First-principles data

LaNi2ZnSi (I4mm); DFT (PBE); density: 6.781 g/cm³; mean distance to the nearest neighbour: 2.491 Å; lattice constant a: 4.213 Å; lattice constant c: 9.648 Å; mean distance from the Zn site to its 5 nearest neighbours: 2.490 Å